Task: estimate the PET-OMat-S (machine-learned potential) result for Al3InN3P [Amm2] (in the GaAl3N3P lattice) (remark: without LO-TO splitting).
Answer: maximum zone-center phonon frequency (no LO-TO splitting) 620 cm^-1

Q: What does GFN1-xTB (tight binding) give for tetragonal PtS (-0.5% uniaxial deformation along [100]) (remark: without LO-TO splitting)?
A: The maximum zone-center phonon frequency (no LO-TO splitting) is 370 cm^-1.

Q: What does PET-OMAD-S+D3(BJ) (machine-learned potential) give for C5P4 [R3c] (remark: without LO-TO splitting)?
A: The maximum zone-center phonon frequency (no LO-TO splitting) is 1508 cm^-1.

Q: What does r2SCAN give for GaInO3 [R32] (remark: without LO-TO splitting)?
A: The maximum zone-center phonon frequency (no LO-TO splitting) is 647 cm^-1.

Task: estimate the PET-OMat-S (machine-learned potential) result for Zr3Au2Cd [P4/mmm] (remark: without LO-TO splitting).
Answer: maximum zone-center phonon frequency (no LO-TO splitting) 171 cm^-1

Measurements on CdSe (wurtzite, P63mc) at ambient pressure find a zone-centre TO phonon of 166 cm⁻¹ (single crystal, A1).
Task: estimate the vdW-DF3-opt1 result for NaCl-type CdSe (under 0.5 GPa pressure) (remark: without LO-TO splitting).
Answer: maximum zone-center phonon frequency (no LO-TO splitting) 101 cm^-1

When unstrained C (diamond, Fd-3m) is measured, the highest zone-centre phonon is 1332 cm⁻¹ (single crystal, Raman).
Task: estimate the PBEsol result for C [Fd-3m] (+2.25% shear, axes [001] and [110]) (remark: without LO-TO splitting).
Answer: maximum zone-center phonon frequency (no LO-TO splitting) 1335 cm^-1

Task: estimate the r2SCAN result for Hf2AlC [R3m] (on the lattice of Hf2GaC) (remark: without LO-TO splitting).
Answer: maximum zone-center phonon frequency (no LO-TO splitting) 606 cm^-1